Simulation summary

With r2SCAN with HSE06 band edges, we obtain for an Ag substitutional on Hf in t-hafnia (remark: a further charge may be stable) a most positive stable charge state of 1 e and a minimum stable charge state of -4 e.
Calculations on a Mn substitutional on Te in paratellurite (tellurium dioxide) with r2SCAN with HSE06 band edges (remark: a further charge may be stable; this method missed its lab check) yield a most positive stable charge state of 3 e and a minimum stable charge state of -2 e.
Calculations on interstitial N in Bi₃SbTe₆ [R3̄m] (an ordered alloy) with DD-RSH-CAM (remark: a lower state may be missing; a further charge may be stable; this method missed its lab check) yield a most positive stable charge state of 0.00 e and a minimum stable charge state of -1 e.
Calculations on As on Zn's site in MgZnSe2 [P-4m2] (an ordered alloy) with HSE06 yield a most positive stable charge state of 2 e and a minimum stable charge state of -1 e.